orthorhombic C$_{6}$H$_{9}$NO$_{4}$ in No. 19
functional: r2SCAN+rVV10
mean Bader basin volume (C): 6.3 Å³
mean Bader basin volume (H): 4.9 Å³
mean Bader basin volume (O): 15.7 Å³
mean Bader basin volume (N): 14.0 Å³

orthorhombic CrMnP (chromium manganese phosphide) in No. 62
functional: r2SCAN meta-GGA
mean Bader basin volume (Cr): 10.1 Å³
mean Bader basin volume (Mn): 10.3 Å³
mean Bader basin volume (P): 15.4 Å³

monoclinic VSbO$_{2}$Cl in No. 11
functional: r2SCAN+U
mean Bader basin volume (V): 10.5 Å³
mean Bader basin volume (Sb): 18.2 Å³
mean Bader basin volume (O): 12.9 Å³
mean Bader basin volume (Cl): 25.1 Å³

trigonal Zr$_{8}$Ga$_{2}$C$_{3}$N$_{3}$ in No. 164
functional: r2SCAN meta-GGA
mean Bader basin volume (Zr): 12.8 Å³
mean Bader basin volume (Ga): 24.6 Å³
mean Bader basin volume (C): 14.4 Å³
mean Bader basin volume (N): 12.8 Å³

monoclinic intermetallic Mg$_{2}$Rh$_{4}$Ga$_{3}$ in No. 12
functional: r2SCAN meta-GGA
mean Bader basin volume (Mg): 5.2 Å³
mean Bader basin volume (Rh): 20.2 Å³
mean Bader basin volume (Ga): 13.7 Å³

UHIBr in R3m
functional: r2SCAN+rVV10
mean Bader basin volume (U): 20.9 Å³
mean Bader basin volume (H): 7.7 Å³
mean Bader basin volume (I): 41.1 Å³
mean Bader basin volume (Br): 34.7 Å³

Ca2LaZn2Ga2 in R-3m
functional: r2SCAN meta-GGA
mean Bader basin volume (Ca): 20.0 Å³
mean Bader basin volume (La): 23.8 Å³
mean Bader basin volume (Zn): 24.5 Å³
mean Bader basin volume (Ga): 35.2 Å³

tetragonal Zn$_{2}$SiTe$_{4}$ in No. 111
functional: r2SCAN+rVV10
mean Bader basin volume (Zn): 16.9 Å³
mean Bader basin volume (Si): 15.1 Å³
mean Bader basin volume (Te): 42.2 Å³

orthorhombic CaGaSb (calcium gallium antimonide) in No. 62
functional: r2SCAN+rVV10
mean Bader basin volume (Ca): 15.5 Å³
mean Bader basin volume (Ga): 27.8 Å³
mean Bader basin volume (Sb): 39.7 Å³

tetragonal Li$_{2}$AgAsO$_{4}$ in No. 121
functional: r2SCAN meta-GGA
mean Bader basin volume (Li): 3.1 Å³
mean Bader basin volume (Ag): 19.2 Å³
mean Bader basin volume (As): 7.7 Å³
mean Bader basin volume (O): 15.0 Å³

rhombohedral K$_{3}$NaU$_{3}$S$_{8}$ (potassium sodium uranium sulfide) in No. 166
functional: r2SCAN+rVV10
mean Bader basin volume (K): 21.7 Å³
mean Bader basin volume (Na): 9.0 Å³
mean Bader basin volume (U): 19.8 Å³
mean Bader basin volume (S): 34.1 Å³

CsFe2SnCl8 in C2/m
functional: r2SCAN+U+rVV10
mean Bader basin volume (Cs): 39.0 Å³
mean Bader basin volume (Fe): 11.9 Å³
mean Bader basin volume (Sn): 24.4 Å³
mean Bader basin volume (Cl): 32.4 Å³